Computed values

SnSe [P2_1/m, monoclinic] was studied in vdW-DF-C09, where its effective mass of electrons equals 0.21 m0.

Experiment gives unstrained CuAlS2 (I-42d) an electron mass of 0.12 m_e (single crystal, exciton reflectivity analysis). chalcopyrite CuAlS2 [I-42d] (+2.25% shear strain between [100] and [001]) was studied in PBEsol+D3(BJ), where its effective mass of electrons equals 0.42 m0.

HfSn2PtS8 [C2/m, monoclinic] was studied in DFT-LDA, where its effective mass of electrons equals 0.50 m0.

YBiO4 [I4_1/amd, tetragonal] was studied in r2SCAN meta-GGA, where its effective mass of electrons equals 0.29 m0.

KSbF6 [Fm-3m, cubic] was studied in DFT (PBEsol), where its effective mass of electrons equals 1.11 m0.

IBr3 [P-1, triclinic] (at 2 GPa) was studied in HSE06+D3 (remark: doubtful), where its effective mass of electrons equals 0.31 m0.

Within r2SCAN meta-GGA, Sc2AlGaN4 [Pm, monoclinic] is found to have an effective mass of electrons of 0.34 m0.

Within OFR2, Sc3GaAlSb5 [Imm2, orthorhombic] is found to have an effective mass of electrons of 0.30 m0.

Ba3PbW2O6F8 [P1, triclinic] was studied in DFT (PBEsol) (remark: doubtful), where its effective mass of electrons equals 2.10 m0.

Within r2SCAN meta-GGA, brownmillerite Ba2In2O5 (-1% uniaxial strain along [010]) is found to have an effective mass of electrons of 0.28 m0.

Within rVV10, CO2 [R-3m, rhombohedral] is found to have an effective mass of electrons of 0.80 m0.

Na2GaH5 [P4/mmm, tetragonal] (on the lattice of Na2AlH5) was studied in AM05, where its effective mass of electrons equals 0.38 m0.

Be2Zn3Se5 [R3m, rhombohedral] was studied in mTASK, where its effective mass of electrons equals 0.22 m0.

NaHg2GaSe3S [Cm, monoclinic] was studied in DFT (PBEsol), where its effective mass of electrons equals 0.06 m0.

Within rev-vdW-DF2, Al3B3N5P [Cm, monoclinic] is found to have an effective mass of electrons of 0.68 m0.

Within HSE06 hybrid DFT, B6As5Sb [Pm, monoclinic] (-3% biaxial strain in the (100) plane) is found to have an effective mass of electrons of 0.30 m0.